| Formula | Symmetry | Method | Volumetric mass density [g/cm3] | Mean nearest-neighbor separation [Å] | a-axis lattice constant [Å] | Unit cell dimension b [Å] | c [Å] | Conventional-cell β [degrees] |
|---|---|---|---|---|---|---|---|---|
| Y3Ga4N7 | C2/m, no. 12 | DFT-r2SCAN | 6.324 | 2.111 | 15.15 | 3.170 | 7.727 | 114.3 |